DFT results

We ran r2SCAN+rVV10 on Ge₅As₂Te₈ (P-3m1, No. 164) (remark: has imaginary modes; may be too low, without LO-TO splitting) and found that its phonon cut-off frequency ν_max is 188 cm-1.
We ran r2SCAN meta-GGA on Ba₃Sc₂O₆ (I4/mmm, No. 139) and found that its phonon cut-off frequency ν_max is 680 cm-1, its ωLO,max at Γ is 680 cm-1, its DOS-weighted average phonon frequency ωav is 267 cm-1, its ΘD from the first moment of the phonon DOS is 512 K, its largest phonon band gap is 0 cm-1 and its ZPVE is 49.7 meV atom⁻¹.
When Mg₃Mn₂Al₁₈ (Fd-3m, No. 227) is calculated with r2SCAN meta-GGA, the phonon cut-off frequency ν_max is 393 cm-1, the DOS-weighted average phonon frequency ωav is 233 cm-1, the ΘD from the first moment of the phonon DOS is 447 K, the largest phonon band gap is 0 cm-1, the ZPVE is 43.3 meV atom⁻¹ and the specific isochoric heat capacity cv at T = 298 K is 0.767 J g⁻¹ K⁻¹.
When potassium heptafluoroniobate (P2₁/c, No. 14) is calculated with r2SCAN meta-GGA, the phonon cut-off frequency ν_max is 634 cm-1, the ωLO,max at Γ is 634 cm-1, the DOS-weighted average phonon frequency ωav is 266 cm-1, the ΘD from the first moment of the phonon DOS is 511 K, the largest phonon band gap is 28 cm-1 and the ZPVE is 49.6 meV atom⁻¹.